With transition-state theory on r2SCAN+rVV10, we obtain for the reaction O-BF2* + H2O → O-BF(OH)* + HF (co-reactant's ligand exchange; following O-H* + BF3 → O-BF2* + HF; the grafted B is bonded to one O of the surface) on OH-terminated α-cristobalite SiO2(101) with 4.9 OH nm⁻² as single silanols (lateral cell size 1.63 nm²) (remark: this method missed its lab check on barriers; the products lie above the transition state) a log10 k for the surface reaction of the adsorbed reactant (k in s⁻¹, 300 °C) of 6.6 and a log10 k for the surface reaction of the adsorbed reactant (k in s⁻¹, 400 °C) of 7.5.